Calculated properties

compound, symmetry, system, functional, volume [Å³ per atom]
In2SeS, P4/nmm, 4 + 4 superlattice, r2SCAN meta-GGA, 24.0
Ca1 P2 Rb2 Sr1, No. 115, -, SCAN, 35.0
Cd2 Co1 Cu3 Mg2, No. 99, superlattice with a 1 + 1 repeat, DFT-LDA, 14.2
CaMgZn2O2S2, P3m1, 2 + 2 superlattice, HSE06 hybrid DFT, 16.2